First-principles data

Compound; System; Theory; Remark; Standard deviation over sites of the formation energy (charge +1) [eV]; Standard deviation over sites of the formation energy (charge -1) [eV]
N occupying the oxygen site in amorphous 2:1:1 In-Ga-Zn oxide; EF at the conduction band edge, referenced to half the total energies of N2 and O2; DD-PBE0; "a learned potential made the glass; not checked against measurements, and a related check on crystals missed"; 0.43; 0.27